Computed values

When Si substituting for Y ($\mathrm{Si_{Y}}$) in cubic Y$_2$O$_3$ (Ia$\bar{3}$) (q = +1, point group C2) is calculated with PBEsol at r²SCAN's lattice, the average distance between the defect Si atom and 4 neighboring O atoms is 1.702 Å.
We ran a collision-limit estimate on ωB97M(2)//PBE0-D3(BJ) on the gas-phase reaction [BHMe2]2 → 2 BHMe2 (remark: not checked against measurements) and found that its upper-bound log10 k(p→∞) at 200 °C, with k in s⁻¹ is 9.2, its upper-bound log10 k(p→∞) at 300 °C, with k in s⁻¹ is 11.1 and its upper-bound log10 k(p→∞) at 400 °C, with k in s⁻¹ is 12.4.
We ran ωB97M-V without VV10//ωB97X-D3(BJ) on gaseous Nb(SH)3 (name: tris(sulfanyl)niobium) (remark: not checked against measurements) and found that its mean static electronic polarisability is 17.2 Å^3.
We ran a mean-field microkinetic model on rev-vdW-DF2 (worse than guessing on published processes) on the Ir(cod)Cp/purge/H$_2$/purge cycle for thermal ALD of Ir on Ir(211) (doses: 10 Pa for 2 s then 100 Pa for 10 s, with 5 s purges, cod: 1,5-cyclooctadiene) (remark: this model missed its lab check; every site acts as a step edge in the model; the model has no sink for the precursor's carbon, so any that stays limits growth; no sign that the precursor is stable; rests on which adsorbates are assumed to crowd each other; the precursor may go on decomposing, so the real window may end far lower; the film may be impure) and found that its upper temperature limit of the ALD window (scanned from 50 to 400 °C) is 400 °C.
When the B-N pair ($\mathrm{B_{Si}}$–$\mathrm{N_{Si}}$) in Si-I (charge -1, spin 1/2, about C3v symmetry, nucleus: Si with 4 Si at 2.35 to 2.36 Å, 3.42 Å from the atom with the most spin, mean of 3 alike) is calculated with r²SCAN on HSE06 geometries (remark: sensitive to the k-mesh), the ∫(ρ↑ − ρ↓) dV over the atom's Voronoi cell is 0.029 electrons.
We ran detailed balance with unit sticking on rev-vdW-DF2 on cyclo[CH(CH$_2$CH$_3$)CH$_2$CH$_2$CH$_2$CH$_2$]/CoSi$_2$(111) adsorption system (Si-terminated surface) (remark: this method missed its lab check on binding energies) and found that its log₁₀ of the desorption rate coefficient in s⁻¹ at 200 °C is 11.5, its log₁₀ of the desorption rate coefficient in s⁻¹ at 300 °C is 12.4 and its log₁₀ of the desorption rate coefficient in s⁻¹ at 400 °C is 12.9.
We ran r²SCAN on HSE06 geometries on the B-P pair ($\mathrm{B_{Si}}$–$\mathrm{P_{Si}}$) in β-Si$_3$N$_4$ (charge -1, spin 1/2, about C1 symmetry, nucleus: Si with 4 N at 1.73 to 1.74 Å, 4.89 Å from the atom with the most spin) (remark: this charge is never the stable one) and found that its ∫(ρ↑ − ρ↓) dV over the atom's Voronoi cell is 0.010 electrons.
When wurtzite-structure Al$_{0.83}$Sc$_{0.17}$N with 2.08% of its cation sites occupied by Y (fully relaxed, one Al$_{39}$Sc$_8$YN$_{48}$ SQS, lowest unconstrained polarization switching pathway found for 48 f.u.) is calculated with r²SCAN+rVV10, the average volume per cation in the transition-state structure is 22.49 Å^3, the c/a at the transition state is 1.575 and the calculated VBM–CBM gap (at the transition state) is 3.8 eV.
When an adsorbed layer of NH$_3$ on Al-terminated RuAl(100) (slab cell with a surface area of 1.07 nm²) is calculated with rev-vdW-DF2 (remark: not checked against measurements; the program warned about an electronic state), the average chemisorption or physisorption energy per adsorbate at 5.6 per nm², negative if bound is -0.76 eV and the average chemisorption or physisorption energy per adsorbate at 7.4 per nm², negative if bound is -0.64 eV.
We ran r²SCAN+rVV10 on the reaction O-H* + MoO2Cl2 → O-MoO2Cl* + HCl at a full inhibitor layer of methanesulfonic acid (bound by MeSO3H + OH* → CH3SO3* + H2O; 3.4 per nm²) on non-crystalline SiO$_2$ with 4.1 surface OH groups per square nanometer (in-plane cell area 1.45 nm²) (remark: one patch of a glass that a learned potential made; the slab has a lower form) and found that its interatomic distance between the reacting hydrogen and chlorine atoms at the transition state is 1.42 Å, its interatomic distance between the reacting molybdenum and oxygen atoms at the transition state is 2.08 Å, its interatomic distance between the reacting oxygen and hydrogen atoms at the transition state is 1.40 Å and its interatomic distance between the reacting molybdenum and chlorine atoms at the transition state is 2.68 Å.
When the gas-phase reaction SO2Cl2 → SOCl2 + O is calculated with PBE0-D3(BJ), the S-L bond length in the reactant (L = leaving ligand, bound through O) is 1.416 Å, the total bond order to the leaving ligand (Wiberg-Mayer analysis) is 1.25, the relaxed force constant of the cleaved bond, before cleavage is 1140 N/m, the Bader charge of the leaving ligand in the reactant is -1.28 e and the non-ZPE-corrected dissociation energy to fragments in their unrelaxed geometries is 406 kJ/mol.
We ran DFT (PBEsol) on SrTiO$_3$ (perovskite) (epitaxial (001) film, -3% in-plane biaxial strain, I4cm symmetry) (remark: not checked against measurements) and found that its energy of the strained cell relative to the stress-free cell is 80.9 meV per formula unit and its average in-plane stress σ$_{avg}$ (> 0 for tension) is -8.1 GPa.